Calculated properties

PBEsol gives a neutral native Sn interstitial (Sn(i)) in GeSi2C2Sn in P3m1, #156 (24-atom cell, from the pure elements) a defect formation enthalpy ΔH_f of 3.69 eV.